compound; system; functional; remark; Zn 2p core-level binding energy shift relative to the Zn average in the defect-free film [eV]
amorphous InGaZnO4 of low density (4.75 g/cm³); "Zn atom (neighbours O at 1.88, 1.98, 2.00 and 2.08 Å; nearest metal Ga at 2.87 Å), defect-free, quenched sample 7"; LAK ΔSCF on r²SCAN geometries; "not checked against measurements; a learned potential made the glass"; -0.27